Computed values

Compound & Functional & Remark & E$_{seg}$ relative to the same defect in bulk CuAl$_2$ (negative = bound) [eV] \\
\hline
diffusion of the Cu vacancy along the Σ5 (310)[001] symmetric tilt grain boundary in θ-CuAl2 & RPBE & not checked against measurements & -0.25 \\